DFT results

DFT-PBEsol gives ZrRuFeSn [F-43m] an electronic density of states near the Fermi level (within about 0.4 eV) of 0.372 states/eV per atom.
DFT-HSE06 predicts that Co6Fe3Al2In [Immm, #71] (under uniaxial strain of -0.75% in the [100] direction) has an electronic density of states near the Fermi level (within about 0.4 eV) of 0.321 states/eV per atom, a spin polarization near the Fermi level of -23.78 % and a highest spin magnetic moment among all atomic sites of 3.210 Bohr magnetons.
DFT-r2SCAN predicts that SrCaCo2In8 [Pmm2, #25] has an electronic density of states near the Fermi level (within about 0.4 eV) of 0.386 states/eV per atom.
DFT-r2SCAN gives copper aluminate [Fd-3m, #227] (under uniaxial strain of +1% in the [111] direction) (remark: doubtful: the cells may be in different spin or electronic states, so their differences needn't come from the stated change) an electronic density of states near the Fermi level (within about 0.4 eV) of 0.366 states/eV per atom, a spin polarization near the Fermi level of -95.81 % and a highest spin magnetic moment among all atomic sites of 0.683 Bohr magnetons.
HSE06+D3(BJ) predicts that C14H14N4Se6 [P-1, #2] has an electronic density of states near the Fermi level (within about 0.4 eV) of 0.097 states/eV per atom.
vdW-DF-cx gives CrNbN2 [Cm] an electronic density of states near the Fermi level (within about 0.4 eV) of 0.302 states/eV per atom and a highest spin magnetic moment among all atomic sites of 2.146 Bohr magnetons.
DFT-r2SCAN gives In9SnBi2 [P4/mmm] (+0.5% biaxial strain in the (001) plane) an electronic density of states near the Fermi level (within about 0.4 eV) of 0.488 states/eV per atom.
DFT-HSE06 predicts that Zr2Pt2Te3Se5 [Pm, #6] has an electronic density of states near the Fermi level (within about 0.4 eV) of 0.104 states/eV per atom.
SCAN+rVV10 predicts that CaAgZnSi2 [F222, #22] (I-4m2 ordered phase) has an electronic density of states near the Fermi level (within about 0.4 eV) of 0.193 states/eV per atom.
DFT-r2SCAN predicts that Y4In2O [P2_1/m, #11] (biaxial ε∥ = -2%, (001) plane) has an electronic density of states near the Fermi level (within about 0.4 eV) of 0.553 states/eV per atom, a strain energy per atom of 6.411 meV per atom and an average in-plane normal stress (+ tensile, − compressive) of -1.913 GPa.
optB88-vdW predicts that Zr5Se8Te2 [P3m1] has an electronic density of states near the Fermi level (within about 0.4 eV) of 0.242 states/eV per atom.
DFT (LDA) gives Sr2PtAuGa12 [I4/mmm, #139] (biaxial ε∥ = +1%, (100) plane) an electronic density of states near the Fermi level (within about 0.4 eV) of 0.294 states/eV per atom.